First-principles data

InAlP2 (P-4m2), Na on In's site; HSE06; d$_{NN}$(Na–P) at q = +1: 2.71 Å; magnitude of the Na displacement from its lattice site for defect charge +1: 0.62 Å; d$_{NN}$(Na–P) at q = 0: 2.65 Å; magnitude of the Na displacement from its lattice site for defect charge 0: 0.23 Å; d$_{NN}$(Na–P) at q = -1: 2.62 Å; magnitude of the Na displacement from its lattice site for defect charge -1: 0.04 Å